Simulation summary

Compound & Space group & Theory & Remark & Result \\
\hline
ScZr3Ir4 & Pmmm & r²SCAN & - & shear modulus 54.8 GPa; Young's modulus 150 GPa; Poisson ratio 0.37; density 12.9 g/cm³; hydrostatic bulk modulus 195 GPa; universal anisotropy index 0.14 \\
tetragonal lanthanum rhodium platinum germanide La2Rh3PtGe4 & P-4m2 & r²SCAN & - & interband ε2 (0.5 eV) 62; interband ε2 (0.75 eV) 54; interband ε2 (1 eV) 43; interband ε2 (1.25 eV) 28; interband ε2 (1.5 eV) 20; interband ε2 (2 eV) 11 \\
tetragonal SmBi2O4I & P4/mmm & r²SCAN & 4f levels left out & gap slope with pressure 99.0 meV/GPa; theoretical gap slope with log volume -6.33 eV; theoretical least direct gap slope with log volume -6.98 eV; hydrostatic bulk modulus 63.9 GPa \\
cubic potassium ytterbium copper chloride K2YbCuCl6 & Fm-3m & r2SCAN+rVV10 & - & site moments (Yb) 0.61 μB; site moments (Cu) 0.28 μB \\